Calculated properties

compound  space group  functional  Sc 3d orbital occupancy per atom  centre of gravity of the occupied Sc 3d states with respect to the Fermi energy [eV]  Cu 3d orbital occupancy per atom  centre of gravity of the occupied Cu 3d states with respect to the Fermi energy [eV]  Ga 4s orbital occupancy per atom  centre of gravity of the occupied Ga 4s states with respect to the Fermi energy [eV]
trigonal CaScCu2Ga2  No. 164  r2SCAN  2.0  -1.98  9.7  -3.16  1.4  -6.31